Calculations on monoclinic Rb2ZrCl2Br4 (C2/m) with DFT (r2SCAN) yield a volume per atom of 32.8 Å3/atom.

Calculations on monoclinic VW2 (C2/m) with DFT (r2SCAN) yield a volume per atom of 15.0 Å3/atom.